Compound & Space group & Method & Remark & Bulk modulus [GPa] \\
\hline
Hf6PtSe2 & P-62m & PET-MAD-S 1.6 (machine-learned potential) & - & 138 \\
Ni2GeSi & Pmc21 & MACE-MPA-0 (machine-learned potential) & - & 148 \\
Ag$_2$CdS$_4$Si & I-42m & PET-MAD-S 1.6 (machine-learned potential) & - & 60 \\
CrFe$_4$Ir$_4$ & I4/mmm & PBEsol & doubtful & 195 \\
FePtCu2 & P4mm & MACE-MPA-0 (machine-learned potential) & - & 164 \\
Br$_2$Pb$_3$S$_2$ & C2/m & MACE-MPA-0 (machine-learned potential) & - & 14 \\
SrCaAu2Sn2 & P-3m1 & PET-OMat-S (machine-learned potential) & - & 48 \\
3R-copper indium oxide & - & HSE06 & - & 139 \\